Computed values

* homogeneous gas reaction in which ScBr3 and SiF4 swap ligands to yield ScBr2F and SiBrF3: transition-state theory with Eckart tunneling on ωB97M-V//ωB97X-D3(BJ) (remark: not checked against measurements; part of the path wasn't followed, so the barrier may be higher) log10 of the reaction probability per collision (100 °C, high-pressure limit) -6.1, log10 of the reaction probability per collision (200 °C, high-pressure limit) -5.9, log10 of the reaction probability per collision (300 °C, high-pressure limit) -5.7, log10 of the reaction probability per collision (400 °C, high-pressure limit) -5.5
* amorphous indium gallium zinc oxide with an atomic ratio of In:Ga:Zn = 1:1:2, O atom (bonded to 2 In and 2 Ga; to 1 In and 2 Ga without the defect; 3.05 Å from the defect) at an O vacancy (charge +2; the missing O was bonded to 1 In and 2 Zn; nearest metals Zn at 2.0 Å, Zn at 2.4 Å, In at 2.7 Å, Ga at 3.1 Å and Ga at 3.5 Å): r²SCAN (remark: such values missed their lab check; a learned potential made the glass) quadrupole coupling C_Q of ¹⁷O -3.64 MHz, field-gradient asymmetry η 0.56
* vacancy on the Si site near the interface of the Hf0.5Zr0.5O2/SiO2 layers on Si(001), 1.7 Å inside the Si from Si/SiO2 interface 1 (top (001) face of Si), site with 4 bonds to Si: HSE06 (remark: one site in one model; one charge is only metastable; a nearby site is lower; a lower state of another sort isn't counted; the defect moves or rebonds away from this site; includes a wider rearrangement of the stack; this method missed its lab check) vertical level above valence band of Si (charge +2 to +1) 0.18 eV, relaxation energy after the vertical transition (charge +2 to +1) 0.21 eV, mass-weighted displacement ΔQ between the charge states (+2/+1) 2.4 amu^½ Å
* gallium arsenide (GaAs), pair made of Zn at the Ga position and a vacant As site, spin-polarized, total moment 0 μB at charge state +2 and 1 μB at charge state +1: HSE06 (remark: one charge is never the lowest (negative U)) mass-weighted displacement ΔQ between the charge states (+2/+1) 5.75 amu^½ Å, largest displacement of an atom between the charge states (+2/+1) 0.59 Å
* gallium nitride (GaN), pair made of Fe at the Ga position and interstitial N, charge +1, spin 5/2, about C1 symmetry, nucleus: N with 1 N at 1.25 Å, 1 Fe at 1.90 Å and 1 Ga at 1.91 Å, part of the defect, 1.9 Å from the atom with the most spin: DD-PBE0 on HSE06 geometries (remark: a state with opposed spins is lower; not HSE06's ground state) isotropic ¹⁴N hyperfine coupling a 6.31 MHz, axial ¹⁴N hyperfine coupling b (A∥ = a + 2b) 6.72 MHz, net spin on the atom (in its Voronoi cell) 0.444 electrons
* bare Ge(100) p(2×2) surface with tilted dimers, C atom (bonded to 2 F and C, and to Ge of the surface; C-F 1.36 to 1.37 Å, C-C 1.50 Å, C-surface Ge 2.03 Å) of intact adsorbed hexafluorobutadiene, θ = 0.78 nm⁻²: HSE06 ΔSCF on r2SCAN+rVV10 geometries (remark: its lab check passed, but had no case like this) core-level C 1s binding energy (from the vacuum level of the adsorbate-free surface, calibrated to one measured line) 293.60 eV
* HfO2 (Pca21), F on O's site next to Sr on Hf's site, charge 0, spin 1/2, on the O site with 3 Hf at a mean 2.10 Å, about C1 symmetry, nucleus: Hf with 7 O at 2.03 to 2.27 Å, 3.99 Å from the atom with the most spin: HSE06 (remark: this charge is never the stable one; the electron may be partly the host's own; the isotropic part lacks core polarization) principal ¹⁷⁷Hf hyperfine value (smallest in size) 13.1 MHz, principal ¹⁷⁷Hf hyperfine value (middle in size) 13.3 MHz, principal ¹⁷⁷Hf hyperfine value (largest in size) 27.6 MHz
* an O vacancy near the interface of SiO2 on Si(001) (model 3), 0.4 Å into the amorphous SiO2 from interface 1: HISS (remark: one site in one model; a metastable level in HSE06; the same calculation in HSE06 missed its lab check) transition level above valence band of Si (+2/+1) 0.38 eV
* amorphous HfAl2O5, one triplet O2 molecule, at one cell's lowest site, centred 0.89 Å from the nearest atom of the undisturbed glass, closest contact O to Hf 2.43 Å: r2SCAN+rVV10 (remark: not checked against measurements; a learned potential made the glass; bonds of the glass change; the search can miss sites where the gas takes an electron or reacts) solution energy (from the free gas, negative if bound) 0.61 eV, zero-point correction to the solution energy 0.05 eV
* dimerized Si(100) (2×1) fully covered by OH/H pairs, one per dimer, with the OH groups in line along one side of the row, Hf atom (in C16H41HfN4; bonded to 4 N, and to O of the surface) of reacted Hf(NEt2)4 (turned into C16H41HfN4 (with H from the slab, on O)), θ = 0.42 nm⁻²: HSE06 ΔSCF on r2SCAN+rVV10 geometries (remark: its lab check passed, but had no case like this; the surface is metastable, as it has a lower form; its calibration, in a metal, may not carry over; other products may be lower; less sure for a transition metal in a compound) core-level Hf 4f7/2 binding energy (from the vacuum level of the adsorbate-free surface, calibrated to one measured line) 20.17 eV
* rutile tin dioxide, Zn at the Sn position, spin-polarized, total moment 3 μB at charge state +1 and 2 μB at charge state 0: HISS + one-dimensional multiphonon theory with HSE06 coupling (remark: the same atoms are lower as another defect; such values missed their lab check badly, and real capture can be far faster) direct multiphonon capture cross-section at 300 K (hole capture at charge 0) 7.5e-16 cm²
* aqueous reaction Si(OH)3-CH3 + H2O (Si–C cleavage, low-k organosilicate cluster model), +6 explicit H2O, pure H2O, direct, no adduct, not the lowest path found: ωB97M-V/SMD//B3LYP-D4 (remark: this method missed its lab check) Gibbs energy barrier at 25 °C (largest rise from the reactants or any minimum reached first) 211.4 kJ/mol
* SiO2 film on a relaxed Si0.25Ge0.75(001) substrate, O atom (bonded to 2 Si at 1.61 Å with an angle of 135°; 3.5 Å from the defect's centre; 2.2 Å into the amorphous SiO2 from the interface) at a Ge dangling bond (backed by two Ge and one Si) with added F (charge 0; 0.2 Å into the amorphous SiO2 from the interface) in a stack: HSE06 ΔSCF (remark: atoms' shifts narrowly missed their lab check; one small model of the interface; the alloy is an ordered stand-in) core-level O 1s binding-energy shift (relative to the same atom without the defect) -0.11 eV
* wurtzite AlN (P63mc), O on N's site next to Zr on Al's site, charge 0, spin 1, about Cs symmetry, nucleus: Zr with 4 N at 2.10 to 2.69 Å and 1 O at 2.21 Å, part of the defect and with the most spin: r2SCAN on HSE06 geometries (remark: not checked against measurements; the ground state is unsure) quadrupole coupling eQVzz/h of ⁹¹Zr -13.0 MHz
* a 3-atom Zn cluster on β-Si3N4(10-10) with 4.5 NH2 and 4.5 NH per nm², lowest form found, unreacted with the surface: rev-vdW-DF2 (remark: the same calculation in r2SCAN+rVV10 missed its lab check) binding energy per atom against isolated adatoms (positive if bound) 0.04 eV, energy to detach one atom as an isolated adatom 0.07 eV, energy per atom relative to the bulk metal 0.86 eV, binding energy per atom against free atoms (positive if bound) 0.24 eV
* clean Cu(111), one impact of a neutral 25 eV O atom, impacting along the normal, in-plane distances 0.71 Å and 1.90 Å from two uppermost Cu atoms, at 0 K, when the force on the projectile peaks: r²SCAN (remark: not checked against measurements; one trajectory, not a mean) potential energy (relative to the slab at rest and the projectile far away) 10.30 eV
* substitutional N on an O site near the amorphous Al2O3/amorphous InGa3Zn2O8 interface, at a depth of 2.5 Å in amorphous InGa3Zn2O8 from interface 1, with 2 Ga and 2 Zn nearest neighbors: r²SCAN (remark: one site in one model; a metastable level in HSE06; the glass itself may hold the carrier; includes a wider rearrangement of the stack; not converged with the cell's size; an unsure charge correction; the same calculation in HSE06 missed its lab check) transition level above valence band of amorphous InGa3Zn2O8 (+4/+3) 1.14 eV, transition level above valence band of amorphous InGa3Zn2O8 (+3/+2) 1.11 eV, transition level above valence band of amorphous InGa3Zn2O8 (+2/+1) 1.59 eV
* GaAlSb2 (P-4m2), As at the Al position, alloy with ordered site occupancies: r2SCAN+rVV10 with HSE06 band edges zero phonon line (hole capture at charge 0) 0.62 eV, relaxation energy (hole capture at charge 0) 0.08 eV, emission width at 300 K (hole capture at charge 0) 0.15 eV
* amorphous indium gallium zinc oxide with an atomic ratio of In:Ga:Zn = 2:1:3, Ga atom (bonded to 5 O at 1.87 to 2.06 Å), quenched sample no. 6, free of defects: LAK on r2SCAN geometries (remark: such values missed their lab check; a learned potential made the glass) quadrupole coupling C_Q of ⁷¹Ga -12.7 MHz
* TiF4(g) + (4/3) NH3(g) = TiN(s) + (1/6) N2(g) + 4 HF(g): optB88-vdW//rev-vdW-DF2 (remark: this method missed its lab check, putting depositions too far uphill) electronic reaction energy 3.15 eV, reaction free energy with each gas at 1 bar (200 °C) 1.99 eV, reaction free energy with each gas at 1 bar (300 °C) 1.78 eV, reaction free energy with each gas at 1 bar (400 °C) 1.57 eV
* IrAl (Pm-3m), W at the Ir position: optB86b-vdW on r2SCAN geometries (remark: not checked against measurements; may not be converged with the cell's size) solution energy (against bulk W and bulk Ir) 1.94 eV
* amorphous In-Ga-Zn oxide (In:Ga:Zn = 3:2:1), O atom (bonded to 2 In and 1 Zn; 3.23 Å from the defect) at an O vacancy holding one H (charge -1; as H on metal; the missing O was bonded to 1 In, 1 Ga and 1 Zn; nearest metals In at 1.7 Å, Ga at 1.8 Å, Ga at 2.7 Å, Ga at 3.1 Å and In at 3.7 Å): HSE06 on r2SCAN geometries (remark: such values missed their lab check; a learned potential made the glass; metals trap two of the electrons, and in HSE06 such forms are almost never as stable as charge +1; includes a lasting rearrangement of the glass) quadrupole coupling C_Q of ¹⁷O 5.34 MHz
* OsAl (Pm-3m), Si on Os's site, rich limits set by the pure elements or spontaneous vacancies, ignoring other compounds: optB86b-vdW on r2SCAN geometries (remark: not checked against measurements) solution energy (Os-rich, Si from bulk Si) 0.72 eV, solution energy (Al-rich, Si from bulk Si) -0.02 eV
* an O vacancy with added H near the interface of amorphous La2O3 on amorphous SiO2, 6.0 Å into the amorphous SiO2 from interface 1: r²SCAN (remark: one site in one model; the passivant doesn't stay bonded at the defect; includes a wider rearrangement of the stack; its depth differs with its charge; not checked against measurements) binding energy (positive if bound) relative to interstitial H 3.5 Å into the amorphous SiO2 (Fermi level at the VBM of amorphous La2O3) 1.39 eV
* reaction Co(CO)2* → Co(CO)* + CO* on the Al/Co termination of CoAl(110) precovered by AlCl at 5.5 per nm², A = 0.91 nm²: harmonic transition-state theory on r2SCAN+rVV10//rev-vdW-DF2 (remark: the same calculation in rev-vdW-DF2 missed its lab check on clean surfaces' barriers; the layer rearranges into a higher form than its reference, and a lower one may exist; no saddle, as the path falls straight to the products; the slab's lower magnetic state isn't used) log10 of the forward rate constant in s⁻¹ (200 °C) 13.0, log10 of the forward rate constant in s⁻¹ (300 °C) 13.1, log10 of the forward rate constant in s⁻¹ (400 °C) 13.0
* WO2(OH)-OWO2OH (WO3 cluster model), second transition state of W-O bond cleavage by H2O2 in aqueous solution, O-O bond of the H2O2 kept, 3 further explicit waters, etchant at 1 mol/L, a path on which the metal first binds the new group; at this point: H transfer: B3LYP-D4/C-PCM W-O distance (bond to the leaving group) 1.971 Å, magnitude of the imaginary frequency 406 cm-1
* O-vacancy defect near the interface of an amorphous Al2O3 film on amorphous SiO2, d_int = 5.2 Å (in a-Al2O3, from interface #1): HISS (remark: one site in one model; includes a wider rearrangement of the stack; the carrier is trapped on other atoms nearby; a lower structure may be missing; the same calculation in HSE06 missed its lab check) transition level above valence band of amorphous Al2O3 (+2/0) 5.22 eV
* H⁺ release from aqueous [Mn(C4H5O6)(H2O)4]⁺ with elimination of H2O to form dissolved [Mn(C4H4O6)(H2O)3], ligand, in any protonation state: L-tartrate: PBE0-D3(BJ)/SMD//B3LYP-D4 with no outer waters and a literature proton hydration energy (remark: the same calculation in ωB97M-V/SMD missed its lab check; the method's mean absolute error on like measurements is 4.1 log units) pKa at 25 °C 1.3
* hydroxyl-covered anatase TiO2(001) with a terminal OH density of 4.7 × 10¹⁴ cm⁻², C atom (bonded to 2 H and 2 C) of intact adsorbed EtCOOH, θ = 0.78 nm⁻²: HSE06 ΔSCF on r2SCAN+rVV10 geometries (remark: not checked against measurements; the real surface's full reconstruction is left out) core-level C 1s binding-energy shift (relative to C bonded to 2 H and 2 C in gaseous EtCOOH) -0.45 eV
* Si diffusion along the Σ5 (001) twist grain boundary in fcc Rh: RPBE (remark: the same calculation in r2SCAN missed its lab check) energy of the substitutional Si above the most stable state of Si there 0.00 eV, energy of the pair of substitutional Si and a vacancy on Rh sites above the most stable state of Si there 1.01 eV, energy of the Si interstitial or interstitialcy above the most stable state of Si there 0.38 eV
* BP:S (F-43m, [S] = 1.3×10²¹ cm⁻³, 3.12% of the P sublattice), neutral dopants on a regular lattice, r2SCAN cell of the dopant-free crystal, SOC off: LAK on r2SCAN geometries (remark: not checked against measurements) Fermi level above the conduction band edge (undoped host with as many electrons in rigid bands) 0.296 eV, density of states at the Fermi level (undoped host with as many electrons in rigid bands) 6.9e+21 per eV per cm³
* W_Sc substitutional defect at the Σ3 (112)[1-10] symmetric tilt GB in Al3Sc (L1_2), solute at the Sc site with the most free volume, 1 atom per 1.64 nm²: r²SCAN (remark: not checked against measurements) segregation energy from a substitutional site in bulk Al3Sc (negative if bound) -0.47 eV